1. bare TiN(100), reaction Mo(CO)6 → Mo(CO)5* + CO* at a full inhibitor layer of octylphosphonic acid (bound by OctPO3H2 → PC8H18O3* + ½ H2; 5.0 per nm²), less one molecule per cell,, 1.78 nm² cell: rev-vdW-DF2//r2SCAN+rVV10 (remark: not checked against measurements; a surface atom is drawn up, over an unknown barrier; from a constrained structure, not a true saddle; its electronic state is in doubt) transition-state energy (relative to the separated reactants) 6.79 eV, activation barrier (from the adsorbed state) 7.24 eV, shift of the transition-state energy by the inhibitor (inhibited less uninhibited surface, each at its best site) 7.36 eV
2. amorphous WO3 with 4.1 OH per nm² (a model of tungsten's native oxide), carrying the product of O-H* + Ru(EtCp)(NC4H4) → O-Ru(EtCp)* + pyrrole, reaction Ru(EtCp)* + H2 → RuH(EtCp)* + H* (with that H on an atom that held the fragment), 1.46 nm² cell, gas at 10 Pa: transition-state theory on HSE06-D3(BJ)//r2SCAN+rVV10 (remark: not checked against measurements; includes a rearrangement of the surface; one patch of a glass that a learned potential made; the reference surface relaxed to a lower form) Arrhenius activation energy of the reaction from the adsorbed state (250 °C) 1.49 eV, log10 of the rate constant of the reaction from the adsorbed state in s⁻¹ (250 °C) -1.3, log10 of the forward rate per site in s⁻¹, ignoring the reverse reaction (250 °C) -6.4
3. bare Ru(0001), reaction RuCp2 → C10H9Ru* + H* (by C-H scission; RuCp2 = bis(cyclopentadienyl)ruthenium) at a full inhibitor layer of bis(dimethylamino)dimethylsilane (bound by SiMe2(NMe2)2 → SiC6H17N2* + ½ H2; 1.9 per nm²), less one molecule per cell,, 1.57 nm² cell, gas at 10 Pa: transition-state theory on rev-vdW-DF2//r2SCAN+rVV10 (remark: not checked against measurements; from a constrained structure, not a true saddle; the top may be a constrained point on the way into the layer; with estimated vibrations) Arrhenius activation energy of the reaction from the adsorbed state (250 °C) 0.30 eV, log10 of the rate constant of the reaction from the adsorbed state in s⁻¹ (250 °C) 9.5, log10 of the reverse rate constant in s⁻¹ (250 °C) 3.0
4. bare Co(0001) versus amorphous SiO2 with 4.1 OH per nm², initial uptake of (1,3-cyclohexadiene)(p-cymene)ruthenium with no inhibitor, precursor at 10 Pa: transition-state theory on rev-vdW-DF2//r2SCAN+rVV10 (no better than guessing on published processes) (remark: this method missed its lab check on sticking probabilities; first steps on ideal surfaces, not a film's selectivity; one patch of a glass that a learned potential made; the limits are for a further step that takes 1 s or no time; the slab has a lower form; this approach missed its lab check on selectivity; uptake on SiO2 may be too low) lower limit of log10 of the uptake rate on Co(0001) over that on SiO2 (150 °C) 0.7, lower limit of log10 of the uptake rate on Co(0001) over that on SiO2 (250 °C) 0.9, lower limit of log10 of the uptake rate on Co(0001) over that on SiO2 (350 °C) 1.1, upper limit of log10 of the uptake rate on Co(0001) over that on SiO2 (150 °C) 7.4, upper limit of log10 of the uptake rate on Co(0001) over that on SiO2 (250 °C) 8.9, upper limit of log10 of the uptake rate on Co(0001) over that on SiO2 (350 °C) 9.1
5. a-HfO2 with a surface OH coverage of 6.7 per nm², reaction Hf(NEtMe)4 → Hf(NEtMe)3* + NEtMe* (Hf(NEtMe)4 = tetrakis(ethylmethylamido)hafnium), 1.19 nm² cell: optB88-vdW//r2SCAN+rVV10 (remark: r2SCAN+rVV10 missed its lab check on barriers; one patch of a glass that a learned potential made) transition-state energy (relative to the separated reactants) -0.90 eV
6. dehydrated surface of amorphous SiO2 bearing strained, exposed Si centers and 1.4 free OH groups per square nanometer, reaction RuCp2 → Ru(C5H5)* + C5H5* (opening one of the surface's Si-O bonds; RuCp2 = bis(cyclopentadienyl)ruthenium), 1.45 nm² cell: HSE06-D3(BJ)//r2SCAN+rVV10 (remark: not checked against measurements; one patch of a glass that a learned potential made; the slab has a lower form) reaction energy (from the separated reactants to the adsorbed products) -0.13 eV
7. clean tungsten (110) surface, reaction C2H6Si* → CH3* + CH3Si* at a full inhibitor layer of dichlorodimethylsilane (bound by SiMe2Cl2 → SiC2H6* + 2 Cl*; 2.0 per nm²), 1.48 nm² cell: optB88-vdW//r2SCAN+rVV10 (remark: r2SCAN+rVV10 missed its lab check on layers' densities and losses; other bonds change too) activation barrier 0.36 eV
8. amorphous MoO3, OH coverage 4.1 nm⁻² (native MoOx model), full inhibitor layer of bis(dimethylamino)dimethylsilane (bound by SiMe2(NMe2)2 + H* → SiC4H12N* + C2H7N), 1.46 nm² cell, 2.0 molecules per nm²: r2SCAN+rVV10 (remark: one patch of a glass that a learned potential made; this layer may not form) mean length of the Si-O bonds to the surface 1.69 Å, mean Bader charge of a molecule's largest adsorbed fragment 0.94 e, change in the cell's dipole moment from the uninhibited surface (positive if its positive end points outward) 1.09 e Å
9. wz-CoO(0001) with 5.7 bridging OH nm⁻², as a model of the native oxide on cobalt, reaction O-H* + Ru(EtCp)2 → O-Ru(EtCp)* + EtCpH (Ru(EtCp)2 = bis(ethylcyclopentadienyl)ruthenium) at a full inhibitor layer of (dimethylamino)trimethylsilane (bound by SiMe3(NMe2) + H* → SiC3H9* + C2H7N; 2.8 per nm²), less one molecule per cell,, 1.40 nm² cell, gas at 10 Pa: transition-state theory on rev-vdW-DF2//r2SCAN+rVV10 (remark: not checked against measurements; this method nearly closes the oxide's gap; with estimated vibrations) log10 of the net rate per site in s⁻¹, ignoring competing reactions (150 °C) -22.3, log10 of the net rate per site in s⁻¹, ignoring competing reactions (250 °C) -18.3, log10 of the net rate per site in s⁻¹, ignoring competing reactions (350 °C) -15.5
10. clean platinum (111) surface, reaction Ru(acac)2(CO)2 → Ru(acac)2(CO)* + CO* (Ru(acac)2(CO)2 = bis(acetylacetonato)dicarbonylruthenium), 1.67 nm² cell: r2SCAN+rVV10 (remark: this method missed its lab check on barriers) transition-state energy (relative to the separated reactants) -2.26 eV
11. Ge(100)-(2×1):H with one H per dimer atom, reaction Ge-H* + MoF6 → Ge-MoF5* + HF, 1.28 nm² cell: optB88-vdW//r2SCAN+rVV10 (remark: not checked against measurements; the path was followed in a higher electronic state) reaction energy (from the separated reactants to the adsorbed products) -0.51 eV, desorption energy of the gaseous product 0.46 eV
12. β-Si3N4(0001) with 6.0 OH and 6.0 NH per nm², carrying the product of Mo(cht)(CO)3 → Mo(cht)(CO)2* + CO, reaction Mo(cht)(CO)2* + H2 → Mo(cht)(CO)(H2)* + CO, 1.50 nm² cell: r2SCAN+rVV10 (remark: not checked against measurements; a lower path may exist; the precursor's own reaction is doubtful; the slab has a lower form) activation barrier (from the adsorbed state) 1.57 eV, transition-state energy (relative to the separated reactants) 1.50 eV
13. Si0.5Ge0.5(100) with Si–Ge dimers each carrying OH on the Si and H on the Ge, the OH alternating sides along the row, full inhibitor layer of aniline (bound by aniline → C6H6N* + H*, opening a bond of the surface), 1.22 nm² cell, 3.3 molecules per nm²: r2SCAN+rVV10 (remark: this method missed its lab check on layers' densities and losses; this layer may not form) mean reaction energy per molecule -0.63 eV
14. monoclinic ZrO2(-111) terminated by 4.5 bridging OH per nm² and carrying the product of the step O-H* + MoO2Br2 → O-MoO2Br* + HBr, reaction MoO2Br* + H2 → MoHO2* + HBr, 1.33 nm² cell, gas at 10 Pa: transition-state theory on optB88-vdW//r2SCAN+rVV10 (remark: not checked against measurements; the adsorbed and transition states count from slightly different forms of the surface; the reference surface relaxed to a lower form) Arrhenius activation energy of the reaction from the adsorbed state (250 °C) 1.66 eV, log10 of the rate constant of the reaction from the adsorbed state in s⁻¹ (250 °C) -4.6
15. clean molybdenum (110) surface, reaction [C4H9S]* + Al(iBu)3 → iBu* + [C4H9S]Al(iBu)2 (Al(iBu)3 = triisobutylaluminium) at a full inhibitor layer of butanethiol (bound by BuSH → C4H9S* + ½ H2; 5.9 per nm²), less one molecule per cell,, 1.54 nm² cell: r2SCAN+rVV10 (remark: not checked against measurements; a structure isn't fully relaxed; from a constrained structure, not a true saddle) transition-state energy (relative to the separated reactants) 3.48 eV, activation barrier (from the adsorbed state) 4.13 eV
16. pristine tetragonal W2N(001) adopting the β-Mo2N structure, MoO2Cl2 adsorbed on a full inhibitor layer of (dimethylamino)trimethylsilane (bound by SiMe3(NMe2) → SiC5H14N* + ½ H2; 2.0 per nm²), less one molecule per cell,, 1.46 nm² cell, gas at 10 Pa: transition-state theory on rev-vdW-DF2//r2SCAN+rVV10 (remark: not checked against measurements; a better pose may have been missed; its electronic state is in doubt; the slab has a lower form; with estimated vibrations) log10 of the equilibrium fractional coverage by the intact molecule, ignoring reactions (400 °C) 0.0
17. bare Cu(111), tetrakis(dimethylamido)hafnium adsorbed on a full inhibitor layer of octylphosphonic acid (bound by OctPO3H2 → PC8H18O3* + ½ H2; 5.4 per nm²), 1.48 nm² cell, gas at 10 Pa: transition-state theory on rev-vdW-DF2//r2SCAN+rVV10 (remark: not checked against measurements; with estimated vibrations) log10 of the equilibrium fractional coverage by the intact molecule, ignoring reactions (250 °C) -11.6
18. clean iridium (111) surface, reaction Ru(EtCp)2 → C14H17Ru* + H* (by C-H scission; Ru(EtCp)2 = bis(ethylcyclopentadienyl)ruthenium), 1.02 nm² cell: optB88-vdW//r2SCAN+rVV10 (remark: r2SCAN+rVV10 missed its lab check on barriers; a higher saddle may lie on the way; crowded by its periodic images; the adsorbed molecule has a nearly broken bond) activation barrier (from the adsorbed state) 1.01 eV
19. a-Al2O3 with a surface OH coverage of 7.2 per nm², MoOF4 adsorbed on a full inhibitor layer of acetylacetone (enol) (bound by Hacac + OH* → C5H7O2* + H2O; 3.6 per nm²), less one molecule per cell,, 1.11 nm² cell, gas at 10 Pa: transition-state theory on HSE06-D3(BJ)//r2SCAN+rVV10 (remark: not checked against measurements; one patch of a glass that a learned potential made; the slab has a lower form; with estimated vibrations) log10 of the equilibrium fractional coverage by the intact molecule, ignoring reactions (400 °C) -5.3
20. NH2/H-terminated Si(100)-(2×1) (one of each per dimer, all NH2 on the same side of the dimer row), reaction Si-H* + MoOCl4 → Si-Cl* + MoHOCl3, 1.18 nm² cell, gas at 10 Pa: transition-state theory on HSE06-D3(BJ)//r2SCAN+rVV10 (remark: r2SCAN+rVV10 missed its lab check on sticking probabilities; an electron probably moves on adsorption; its electronic state is in doubt; with estimated vibrations) log10 of the rate constant of the reaction from the adsorbed state in s⁻¹ (250 °C) 3.9
21. clean cobalt (0001) surface, reaction [C4H10O3P]* + Ru(tmm)(CO)3 → [C4H10O3P]Ru(tmm)(CO)2* + CO (Ru(tmm)(CO)3 = tricarbonyl(trimethylenemethane)ruthenium) at a full inhibitor layer of butylphosphonic acid (bound by BuPO3H2 → PC4H10O3* + ½ H2; 5.4 per nm²), less one molecule per cell,, 1.47 nm² cell: r2SCAN+rVV10 (remark: not checked against measurements; an unconfirmed saddle; the top may be a constrained point on the way into the layer) transition-state energy (relative to the separated reactants) 2.79 eV, activation barrier (from the adsorbed state) 3.34 eV